Computed values

binary-encounter-Bethe (BEB) theory on G0W0 levels//ωB97X-D3(BJ) predicts that gaseous SnF4(OH2) (name: aquatetrafluorotin) (remark: not checked against measurements) has a total EI cross section (200 eV) of 9.01 Å², a total EI cross section (500 eV) of 5.88 Å² and a total EI cross section (1000 eV) of 3.73 Å².